KLiH2O2 (Pm) by HSE06@PBE -> computed bandgap 4.78 eV
RuSi2 (Fm-3m) by r2SCAN -> lowest zone-center optical phonon frequency (negative if imaginary) 263.1 cm^-1
Ag4MnSeO6 (C2/c) by r2SCAN -> maximum spin magnetic moment on a single atom 3.680 Bohr magnetons
WMoSe4 (P-6m2), +1.2% biaxial strain in the (0001) plane by PBE+D3(BJ) (remark: doubtful) -> total (electronic + ionic) dielectric constant 14.1